According to optB88-vdW, ZrTiSi4 (Amm2, orthorhombic) has a density of states N(E) averaged over approximately E_F ± 0.2 eV of 0.224 states/eV per atom. At the DFT (PBEsol) level, a (110)-oriented film of CoGa (~12 Å thick) shows a density of states N(E) averaged over approximately E_F ± 0.2 eV of 0.598 states/eV per atom. At the DFT (PBEsol) level, rhombohedral Bi (remark: doubtful) shows a density of states N(E) averaged over approximately E_F ± 0.2 eV of 0.050 states/eV per atom. According to WC, a (1 0 0)-oriented surface of MnP-type NiSi (Pnma, orthorhombic) (film thickness 5.1 Å) has a density of states N(E) averaged over approximately E_F ± 0.2 eV of 0.745 states/eV per atom. At the RPBE level, a (0 0 1)-oriented surface of B27 TiSi (film thickness 9.9 Å) shows a density of states N(E) averaged over approximately E_F ± 0.2 eV of 0.836 states/eV per atom. At the DFT (PBE) level, a (1 1 0)-oriented surface of Heusler TiAlRu2 (film thickness 6.4 Å) shows a density of states N(E) averaged over approximately E_F ± 0.2 eV of 0.658 states/eV per atom. According to DFT (LDA), a (0 0 1)-oriented surface of CrB-type NiB (film thickness 10.4 Å) has a density of states N(E) averaged over approximately E_F ± 0.2 eV of 0.273 states/eV per atom. According to DFT (LDA), the (001) surface of MnGe (P213) (4.8 Å film) has a density of states N(E) averaged over approximately E_F ± 0.2 eV of 0.974 states/eV per atom, a degree of spin polarisation around E_F of -6.30 % and a largest local magnetic moment (spin contribution) of 2.494 μ_B. According to DFT (PBE), a (100)-oriented film of Al2Cu (thickness ~9 Å, Ir replacing the outermost Al atoms) has a density of states N(E) averaged over approximately E_F ± 0.2 eV of 0.484 states/eV per atom. At the WC level, the (110) surface of CdO (Fm-3m) (5.0 Å film) shows a density of states N(E) averaged over approximately E_F ± 0.2 eV of 0.298 states/eV per atom. At the DFT (r2SCAN) level, a (10-10)-oriented surface of YPtGa (P-62m, hexagonal) (film thickness 12.6 Å) shows a density of states N(E) averaged over approximately E_F ± 0.2 eV of 0.634 states/eV per atom. At the PW91 level, a (001)-oriented film of TiAl2 (thickness ~12 Å, Ga replacing the outermost Al atoms) shows a density of states N(E) averaged over approximately E_F ± 0.2 eV of 0.471 states/eV per atom. At the DFT (PBEsol) level, Ti2Co2NiSi4 (P3m1, trigonal) shows a density of states N(E) averaged over approximately E_F ± 0.2 eV of 0.523 states/eV per atom, a Hill shear modulus of 67.42 GPa, a Young's modulus E in the Hill approximation of 178.3 GPa, a C11 of 244.2 GPa, a C12 of 147.8 GPa and a C13 of 117.1 GPa. At the vdW-DF-cx level, a (1 1 0)-oriented surface of W (film thickness 11.2 Å) shows a density of states N(E) averaged over approximately E_F ± 0.2 eV of 0.709 states/eV per atom. According to DFT (LDA), Ti2N (I41/amd) has a density of states N(E) averaged over approximately E_F ± 0.2 eV of 0.406 states/eV per atom. At the DFT (r2SCAN) level, a (1 1 0)-oriented surface of TiVGe2Si2 (F222, orthorhombic) (film thickness 10.3 Å) shows a density of states N(E) averaged over approximately E_F ± 0.2 eV of 0.623 states/eV per atom. At the DFT (PBEsol) level, a (0 1 0)-oriented surface of Zr2GaBi (Amm2, orthorhombic) (film thickness 3.9 Å) shows a density of states N(E) averaged over approximately E_F ± 0.2 eV of 1.311 states/eV per atom. At the DFT (PBE) level, a (11-20)-oriented surface of Ta2BP (R-3m, rhombohedral) (film thickness 8.3 Å) shows a density of states N(E) averaged over approximately E_F ± 0.2 eV of 0.542 states/eV per atom. At the DFT (LDA) level, a (001) film of Nb (about 10 Å thick, with Ag for the outermost Nb) shows a density of states N(E) averaged over approximately E_F ± 0.2 eV of 1.049 states/eV per atom. According to DFT (PBE), the (001) surface of CoNiAs2 (Pnnm) (12.7 Å film) has a density of states N(E) averaged over approximately E_F ± 0.2 eV of 0.655 states/eV per atom. According to DFT (PBEsol), a (0001)-oriented surface of FeRu3 (P63/mmc, hexagonal) (film thickness 4.2 Å) (remark: doubtful) has a density of states N(E) averaged over approximately E_F ± 0.2 eV of 1.547 states/eV per atom. According to DFT (PBEsol), the (100) surface of epsilon-HfH2 (I4/mmm) (3.5 Å film) has a density of states N(E) averaged over approximately E_F ± 0.2 eV of 0.508 states/eV per atom. At the optB88-vdW level, a 2D form of TaS2 (R-3m, rhombohedral) (number of layers: 2) shows a density of states N(E) averaged over approximately E_F ± 0.2 eV of 0.537 states/eV per atom. At the DFT (PBE) level, a (1 0 0)-oriented surface of NiZnSn8 (C222, orthorhombic) (film thickness 9.7 Å) shows a density of states N(E) averaged over approximately E_F ± 0.2 eV of 0.491 states/eV per atom. According to PBE+D3(BJ), a 2D form of NbSSe (P63mc, hexagonal) (number of layers: 4) has a density of states N(E) averaged over approximately E_F ± 0.2 eV of 0.868 states/eV per atom. According to WC, the (110) surface of MnZn (Pm-3m) (8.5 Å film) (remark: not the ground state) has a density of states N(E) averaged over approximately E_F ± 0.2 eV of 0.915 states/eV per atom, a degree of spin polarisation around E_F of -60.72 % and a largest local magnetic moment (spin contribution) of 3.393 μ_B. At the revPBE level, a (0 1 0)-oriented surface of PtNiGeSi (Pmc21, orthorhombic) (film thickness 6.0 Å) shows a density of states N(E) averaged over approximately E_F ± 0.2 eV of 0.628 states/eV per atom. At the DFT (LDA) level, the (010) surface of NiAuSn8 (C222) (11.4 Å film) (remark: doubtful) shows a density of states N(E) averaged over approximately E_F ± 0.2 eV of 0.459 states/eV per atom. According to DFT (PBEsol), Ni2SSe (P-6m2, hexagonal) has a density of states N(E) averaged over approximately E_F ± 0.2 eV of 0.622 states/eV per atom, a mean carrier speed at the Fermi energy of 3.846 10⁵ m/s, a Hill shear modulus of 17.80 GPa, a Young's modulus E in the Hill approximation of 51.35 GPa, a C11 of 192.0 GPa and a C12 of 142.1 GPa. According to DFT (PBE), a (11-20)-oriented surface of Al4C2Si (R-3m, rhombohedral) (film thickness 5.3 Å) has a density of states N(E) averaged over approximately E_F ± 0.2 eV of 0.098 states/eV per atom. According to DFT (PBE), the (11-20) surface of NbMoN2 (P3m1) (4.4 Å film) has a density of states N(E) averaged over approximately E_F ± 0.2 eV of 0.637 states/eV per atom. According to DFT (PBEsol), the (110) surface of CoNiSi2 (Pmm2) (8.6 Å film) has a density of states N(E) averaged over approximately E_F ± 0.2 eV of 0.561 states/eV per atom and a largest local magnetic moment (spin contribution) of 0.000 μ_B.